Simulation summary

formula, functional, remark, Cahill-Pohl minimum thermal conductivity at 300 K [W m-1 K-1], high-temperature k_min from the Cahill model [W m-1 K-1], compressional wave velocity [km/s], transverse sound speed cT [km/s]
amorphous Zr82Sc18 oxide, r2SCAN+rVV10, a learned potential made the glass, 1.1, 1.3, 6.16, 3.21
non-crystalline (ZnO)0.75(SnO2)0.25, r2SCAN+rVV10, a learned potential made the glass, 0.94, 1.1, 5.11, 2.53